β-N4Si3 (space group P6_3/m), Fe interstitial, spin-polarized, total moment 3 μB at charge state +1 and 2 μB at charge state 0 / DD-r²SCAN (remark: such values missed their lab check) / vertical emission energy if radiative (electron capture at charge +1): 0.90 eV / vertical photoionization energy (electron release from charge 0): 2.00 eV / vertical emission energy if radiative (hole capture at charge 0): 4.95 eV / vertical photoionization energy (hole release from charge +1): 6.05 eV
monoclinic HfO2 (space group P21/c), Ag on Hf's site, net spin 1 μB at charge 0 and 0 μB at charge -1 / HISS (remark: one charge is never the lowest (negative U); such values missed their lab check) / vertical emission energy if radiative (electron capture at charge 0): 3.37 eV / vertical photoionization energy (electron release from charge -1): 6.36 eV
α-quartz O2Si, complex formed by the H interstitial and the F interstitial, spin-polarized, total moment 1 μB at charge state -1 and 0 μB at charge state -2 / HSE06 hybrid DFT (remark: one charge is never the lowest (negative U); the pair isn't bound at some charges; such energies were too low in their lab check) / vertical emission energy if radiative (electron capture at charge -1): 0.07 eV / vertical photoionization energy (electron release from charge -2): 4.52 eV / vertical emission energy if radiative (hole capture at charge -2): 3.30 eV / vertical photoionization energy (hole release from charge -1): 7.75 eV
hexagonal GaN, substitutional Na on the Ga site, spin-polarized, total moment 1 μB at charge state -1 and 0 μB at charge state -2 / HISS (remark: such values missed their lab check) / vertical emission energy if radiative (electron capture at charge -1): 1.66 eV / vertical photoionization energy (electron release from charge -2): 3.09 eV / vertical emission energy if radiative (hole capture at charge -2): 0.97 eV / vertical photoionization energy (hole release from charge -1): 2.40 eV